Calculated properties

[r2SCAN + SOC] AgCuRe2O8 (space group #12): spin splitting of the valence band = 0.00 meV, spin-splitting parameter α of the valence band = 0.00 eV Å, conduction-band spin splitting = 0.00 meV, conduction-band spin-splitting coefficient α = 0.00 eV Å
[r2SCAN+rVV10] Ba4SbTe2 (space group #141): magnetization M = 0.13 Bohr magnetons per atom
[r²SCAN] Cu6GaSi (space group #25): volume-normalized absorption cross section of a small nanosphere in water (400–700 nm) = 22 μm²/μm³, volume-normalized absorption cross section of a small nanosphere in water (700–1350 nm) = 2.0 μm²/μm³
[r²SCAN] RhAl7 (space group Fm-3m): 450 nm reflectance = 74 %, 550 nm reflectance = 70 %, 633 nm reflectance = 71 %, 650 nm reflectance = 72 %
[r2SCAN+rVV10] Ca2Os2I (space group #194): mean Bader effective charge QB of Ca = 1.43 e, mean Bader effective charge QB of Os = -0.99 e, mean Bader effective charge QB of I = -0.87 e
[r²SCAN] AgZn4 (space group #71): unscreened Drude plasma energy = 8.73 eV, minimum unscreened plasma energy over polarizations = 7.53 eV, position of the lowest plasmon resonance = 10.92 eV, localised surface plasmon Q factor (−ε1/ε2) for 633 nm light = 1.7, solar absorptivity of the opaque material = 16 %, T_lum (film thickness 10 nm) = 19 %
[HSE] Sr6BiAl(BO3)6 (space group R-3): calculated minimum direct band gap = 5.59 eV, calculated E_gap with SO coupling = 4.48 eV, calculated Eg^dir (with SOC) = 4.55 eV
[r²SCAN] La8CoPdPt2 (space group #10): mean atomic volume = 32.2 Å³ per atom